formula  case  theory  mean total outer-water charge ⟨Q_IAO⟩ [e]
aqueous C2H2N3⁻  singlet; ligand, in any protonation state: 1,2,4-triazole  ωB97M-V/SMD//B3LYP-D4 with 12 explicit outer waters  -0.40
[Ti(OH)(H₂O)₅]3+ in water  octahedral, singlet  ωB97M-V/SMD//B3LYP-D4 with 12 explicit outer waters  1.09